chromium nickel platinum nitride Cr$_{5}$NiPt$_{2}$N$_{2}$ (space group No. 139)
functional: r2SCAN+rVV10
remark: doubtful: it includes the strain energy of another functional's geometry
ΔE$_{mix}$ vs. Pm$\bar{3}$m Ni$_{3}$PtN and Pm$\bar{3}$m Cr$_{3}$PtN: -109.5 meV per atom